Calculated properties

an NbOI2-type monolayer of NbOBr2, at +2% strain along the halogen-bridged axis with the other axis held, relaxed from a polar start | r²SCAN+rVV10 (remark: not checked against measurements) | σ^2D along the metal–oxygen chain axis (positive if tensile) 0.12 N/m | 2D stress along the halogen-bridged axis (tensile positive) 1.40 N/m